Simulation summary

1. amorphous InGaZnO4 of low density (5.24 g/cm³), In atom (with a share of the trapped electrons; neighbours O at 2.09, 2.10, 2.30 and 2.31 Å; nearest metal In at 2.74 Å; 2.71 Å from the defect) at interstitial H (charge -1; as a hydroxyl; nearest metals Zn at 2.5 Å, In at 2.7 Å, In at 2.7 Å, Zn at 3.1 Å and In at 3.3 Å): r2SCAN meta-GGA (remark: not checked against measurements; a learned potential made the glass; it may ionize in a larger cell; metals trap two of the electrons, and in HSE06 such forms are almost never as stable as charge +1; includes a lasting rearrangement of the glass; without the cell's charged background, about 0.2 eV higher per unit of positive charge; with the core hole its sign may differ) In 1s XPS binding energy shift (initial-state approximation) referenced to the mean of all In sites in the defect-free film -0.33 eV, initial-state contribution to the In 1s binding energy shift, referenced to the same atom with no defect present -0.12 eV